First-principles data

formula  space group  system  functional  computed band gap [eV]  observed
Bi2Te2Se  C2/m  -  HSE06+D3(BJ)  0.40  Bi2Te2Se (R-3m): band gap 0.3 eV
SrO2  C2/c  -  DSH  7.60  -
AlIn3As4  R3m  +0.8% uniaxial strain along [11-20]  GGA-PBEsol  0.00  -
SrCaSe6  P-4  -  HISS+SOC  2.30  -